O interstitial near the o-HfO2(100)/a-SiO2 interface, 1.2 Å into the amorphous SiO2 from interface 1, bonded to 2 O at charge +2, bonded to 1 Hf + 1 Si at charge -2 by r²SCAN (remark: one site in one model; a metastable level in HSE06; the same calculation in HSE06 missed its lab check) -> CTL (0/-1) relative to the o-HfO2 VBM 1.83 eV